Simulation summary

crystal, symmetry, system, functional, remark, result
Ge3NiRu3Zr2, "Amm2, #38", -, WC, -, electronic DOS in a window of about ±0.4 eV centered on the Fermi energy 0.662 states/eV per atom
Pd2SiY, "P63/mmc, #194", -, MS1, -, electronic DOS in a window of about ±0.4 eV centered on the Fermi energy 0.449 states/eV per atom
Se4Ti3, "P63/m, #176", "point defect W_{Ti}, 1 in 12", GFN1-xTB (tight binding), -, electronic DOS in a window of about ±0.4 eV centered on the Fermi energy 2.525 states/eV per atom
Sr4Zn, "I4/mmm, #139", -, LDA, -, electronic DOS in a window of about ±0.4 eV centered on the Fermi energy 1.113 states/eV per atom
AuLa2Ni4Sb3, "P-4m2, #115", "neutral point defect Sb_{i}, 30-atom cell", vdW-DF-C09, -, electronic DOS in a window of about ±0.4 eV centered on the Fermi energy 0.546 states/eV per atom
AlNaSi, "P4/nmm, #129", "neutral point defect Vac_{Na}, 24-atom cell", r²SCAN, doubtful, electronic DOS in a window of about ±0.4 eV centered on the Fermi energy 0.159 states/eV per atom
In3La3Zn8, "C2/m, #12", "neutral point defect La_{In} (8-fold site), 28-atom cell", PBEsol, -, electronic DOS in a window of about ±0.4 eV centered on the Fermi energy 0.566 states/eV per atom
CN4NbW4, "P3m1, #156", "point defect P_{N} (site 3 of 4), 8.33% P", HSE06, -, electronic DOS in a window of about ±0.4 eV centered on the Fermi energy 0.315 states/eV per atom
AgLa2Rh4Sn3, "C222, #21", "point defect Pb_{Sn} (8-fold site), 1 in 9", PBEsol, -, electronic DOS in a window of about ±0.4 eV centered on the Fermi energy 0.573 states/eV per atom
Fe3Ni, "P2/m, #10", "point defect Co_{Fe} (8-fold site), 4.17% Co", PBEsol, -, electronic DOS in a window of about ±0.4 eV centered on the Fermi energy 1.036 states/eV per atom; spin polarisation in the vicinity of the Fermi level -29.82 %; total spin magnetic moment of the cell 64.41 Bohr magnetons; maximum atom-resolved spin moment 2.544 Bohr magnetons
Hf5Te4, "I4/m, #87", "point defect Sb_{Hf} (12-fold site), 1 in 15", r2SCAN+SOC, -, electronic DOS in a window of about ±0.4 eV centered on the Fermi energy 0.508 states/eV per atom
Sc2Zn3In3, Pmmm, "Nb substituting for Sc, 12.5% Nb", r²SCAN, -, electronic DOS in a window of about ±0.4 eV centered on the Fermi energy 0.391 states/eV per atom